{"formula": "SnAl₂Pd₅Ca₂", "sg": "P4/mbm, No. 127", "xc": "DFT (r2SCAN)", "cell volume per atom [Å^3/atom]": 18.3}
{"formula": "Al₆Ga₂Ni", "sg": "Immm, No. 71", "xc": "DFT (r2SCAN)", "n(Al 3p) per atom summed over filled states": 2.0, "occupied Al 3p band center relative to the Fermi level [eV]": -4.24}
{"formula": "Zn₃PtMg₂", "sg": "R3̄m, No. 166", "xc": "DFT (r2SCAN)", "absorptive part of the interband relative permittivity at 0.5 eV": 40, "absorptive part of the interband relative permittivity at 0.75 eV": 31, "absorptive part of the interband relative permittivity at 1 eV": 32, "absorptive part of the interband relative permittivity at 1.25 eV": 30, "absorptive part of the interband relative permittivity at 1.5 eV": 27, "absorptive part of the interband relative permittivity at 2 eV": 20}
{"formula": "RhNiO₄", "sg": "I4₁md, No. 109", "xc": "r2SCAN+U", "magnetic polarization J [T]": 0.15, "spin polarization at the Fermi level [%]": 22}
{"formula": "SrY3V4O16", "sg": "P-4m2", "xc": "DFT (r2SCAN)", "nearest-neighbour V–O distance [Å]": 1.69, "nearest-neighbour Y–O distance [Å]": 2.32, "nearest-neighbour Sr–O distance [Å]": 2.41}
{"formula": "SnPdSr₂O₆", "sg": "P2₁/c, No. 14", "xc": "DFT (r2SCAN)", "energy above hull (E_hull) [meV per atom]": 31, "cohesion energy [eV per atom]": 4.82, "density [g/cm^3]": 6.46, "DFT+SOC formation energy [eV per atom]": -2.024}
{"formula": "Tc₂Ca₆N₆H", "sg": "R3̄, No. 148", "xc": "DFT (r2SCAN)", "cell volume per atom [Å^3/atom]": 14.8}
{"formula": "AgPt₆Mn", "sg": "P4/mmm, No. 123", "xc": "DFT (r2SCAN)", "cell volume per atom [Å^3/atom]": 15.3}
{"formula": "Bi₃In₃Ba", "sg": "R3̄, No. 148", "xc": "r2SCAN+rVV10", "barium 5d density of states at the Fermi energy per eV per barium atom": 0.18, "indium 5s density of states at the Fermi energy per eV per indium atom": 0.15, "indium 5p density of states at the Fermi energy per eV per indium atom": 0.17, "bismuth 6s density of states at the Fermi energy per eV per bismuth atom": 0.023, "bismuth 6p density of states at the Fermi energy per eV per bismuth atom": 0.20}
{"formula": "TbB₂", "sg": "P6/mmm, No. 191", "xc": "DFT (r2SCAN)", "plasma frequency [eV]": 5.31, "√⟨v_F²⟩ [×10⁵ m/s]": 6.64, "product of resistivity and mean free path [×10⁻¹⁶ Ω m²]": 11.7, "ωp,min [eV]": 4.81, "ωp,max [eV]": 5.55, "ρ × λ (best axis) [×10⁻¹⁶ Ω m²]": 10.6}
{"formula": "ZrSrSe₃", "sg": "Pnma, No. 62", "xc": "r2SCAN+rVV10", "bulk elastic modulus [GPa]": 52}
{"formula": "MgPd2Al9", "sg": "I41/amd", "xc": "DFT (r2SCAN)", "reflectivity at 450 nm [%]": 71, "reflectivity at 550 nm [%]": 73, "reflectivity at 633 nm [%]": 73, "reflectivity at 650 nm [%]": 73}
{"formula": "Al₂Sr₃Si₄", "sg": "C2/m, No. 12", "xc": "DFT (r2SCAN)", "⟨V_Bader⟩(Sr) [Å^3]": 19.8, "⟨V_Bader⟩(Al) [Å^3]": 9.8, "⟨V_Bader⟩(Si) [Å^3]": 33.7}
{"formula": "NiNb2O6", "sg": "Pbcn", "xc": "r2SCAN+U", "elastic stiffness C11 [GPa]": 246, "elastic stiffness C12 [GPa]": 127, "elastic stiffness C13 [GPa]": 133, "elastic stiffness C22 [GPa]": 240, "elastic stiffness C23 [GPa]": 104, "elastic stiffness C33 [GPa]": 290}
{"formula": "BiPdBa", "sg": "P6̄m2, No. 187", "xc": "r2SCAN+rVV10", "n(Bi 6p) per atom summed over filled states": 4.1, "occupied Bi 6p band center relative to the Fermi level [eV]": -1.96}
{"formula": "Au₃La₂Sb", "sg": "Pmm2, No. 25", "xc": "hybrid DFT (HSE06)", "calculated bandgap [eV]": 0.00}
{"formula": "TlSbTe₂", "sg": "R3̄m, No. 166", "xc": "r2SCAN+rVV10 shifted to the HSE06 gap", "ordinary index no at 589 nm (E ⊥ c)": 5.87, "c-axis refractive index at 589 nm": 5.97}
{"formula": "Ir₃VTi₂", "sg": "Pmmm, No. 47", "xc": "DFT (r2SCAN)", "⟨V_Bader⟩(Ti) [Å^3]": 9.0, "⟨V_Bader⟩(V) [Å^3]": 9.0, "⟨V_Bader⟩(Ir) [Å^3]": 20.1}
{"formula": "Ga₂PtSc", "sg": "Cmcm, No. 63", "xc": "DFT (r2SCAN)", "plasma frequency [eV]": 4.25, "√⟨v_F²⟩ [×10⁵ m/s]": 5.79, "product of resistivity and mean free path [×10⁻¹⁶ Ω m²]": 16.6, "ωp,min [eV]": 3.66, "ωp,max [eV]": 4.99, "ρ × λ (best axis) [×10⁻¹⁶ Ω m²]": 11.9}
{"formula": "In₃Zn₄AgBa₂", "sg": "P4̄m2, No. 115", "xc": "DFT (r2SCAN)", "bulk elastic modulus [GPa]": 47}
{"formula": "NiCoTi₂", "sg": "Amm2, No. 38", "xc": "DFT (r2SCAN)", "mean Bader charge on titanium atoms [e]": 1.31, "mean Bader charge on cobalt atoms [e]": -1.33, "mean Bader charge on nickel atoms [e]": -1.30}
{"formula": "Sr3Au2Sn3", "sg": "Cmcm", "xc": "DFT (r2SCAN)", "absorptive part of the interband relative permittivity at 3 eV": 11, "absorptive part of the interband relative permittivity at 5 eV": 5.4}
{"formula": "GaSe2", "sg": "P-1", "xc": "r2SCAN+rVV10", "elastic stiffness C44 [GPa]": 14.9, "elastic stiffness C55 [GPa]": 14.2, "elastic stiffness C66 [GPa]": 8.3, "elastic stiffness C14 [GPa]": 0.0, "elastic stiffness C15 [GPa]": -3.9, "elastic stiffness C16 [GPa]": 0.2}
{"formula": "Fr2AgCuF6", "sg": "I4/mmm", "xc": "hybrid DFT (HSE06)", "calculated bandgap [eV]": 1.86}